r2SCAN+rVV10 predicts that CuNb$_{4}$C$_{2}$S$_{4}$ [P3m1] has a bare conduction-electron plasma energy E$_{p}$ of 3.46 eV, a minimum principal-axis bare plasma energy ħω_p,min of 0.73 eV, a lowest bulk plasmon energy of 21.89 eV, an α$_{s}$ (opaque sample) of 54 %, a visible light transmittance of a 10 nm film of 34 % and a hyperbolic bandwidth of 0.25 eV. DFT-r2SCAN gives Mg4Ag2Al [R-3m] a bare conduction-electron plasma energy E$_{p}$ of 6.69 eV, a minimum principal-axis bare plasma energy ħω_p,min of 6.34 eV, a lowest bulk plasmon energy of 10.65 eV, a plasmonic quality factor −ε$_{1}$/ε$_{2}$ at 633 nm of 0.65, an α$_{s}$ (opaque sample) of 24 % and a visible light transmittance of a 10 nm film of 17 %. DFT-r2SCAN predicts that Sc$_{3}$Ru$_{2}$Ga [P4/mmm] has a bare conduction-electron plasma energy E$_{p}$ of 5.22 eV, a minimum principal-axis bare plasma energy ħω_p,min of 3.99 eV, a lowest bulk plasmon energy of 13.37 eV, an α$_{s}$ (opaque sample) of 45 %, a visible light transmittance of a 10 nm film of 28 % and a hyperbolic bandwidth of 0.00 eV. DFT-r2SCAN predicts that Sc$_{4}$BiPSe$_{2}$ [P2/m] has a bare conduction-electron plasma energy E$_{p}$ of 3.70 eV, a minimum principal-axis bare plasma energy ħω_p,min of 2.79 eV, a lowest bulk plasmon energy of 17.37 eV, an α$_{s}$ (opaque sample) of 59 %, a visible light transmittance of a 10 nm film of 43 % and a hyperbolic bandwidth of 0.25 eV. DFT-r2SCAN gives MnCo$_{5}$Ga$_{2}$ [I4/mmm] a bare conduction-electron plasma energy E$_{p}$ of 5.13 eV, a minimum principal-axis bare plasma energy ħω_p,min of 5.06 eV, a lowest bulk plasmon energy of 16.46 eV, a plasmonic quality factor −ε$_{1}$/ε$_{2}$ at 633 nm of 0.14, an α$_{s}$ (opaque sample) of 40 % and a visible light transmittance of a 10 nm film of 26 %. DFT-r2SCAN gives Ti$_{2}$FeCo [Fm$\bar{3}$m] a bare conduction-electron plasma energy E$_{p}$ of 4.60 eV, a lowest bulk plasmon energy of 15.92 eV, an α$_{s}$ (opaque sample) of 45 %, a visible light transmittance of a 10 nm film of 17 % and an average interband dielectric loss factor ε″ over the 800–2500 nm band of 17. DFT-r2SCAN predicts that Mn$_{5}$Co [P4/mmm] has a bare conduction-electron plasma energy E$_{p}$ of 4.14 eV, a minimum principal-axis bare plasma energy ħω_p,min of 2.90 eV, a lowest bulk plasmon energy of 14.46 eV, an α$_{s}$ (opaque sample) of 46 %, a visible light transmittance of a 10 nm film of 28 % and a hyperbolic bandwidth of 0.00 eV. DFT-r2SCAN gives Sr$_{2}$Cu$_{2}$Si [C2/c] a bare conduction-electron plasma energy E$_{p}$ of 1.93 eV, a minimum principal-axis bare plasma energy ħω_p,min of 1.41 eV, a lowest bulk plasmon energy of 11.37 eV, a plasmonic quality factor −ε$_{1}$/ε$_{2}$ at 633 nm of 0.25, an α$_{s}$ (opaque sample) of 44 % and a visible light transmittance of a 10 nm film of 35 %.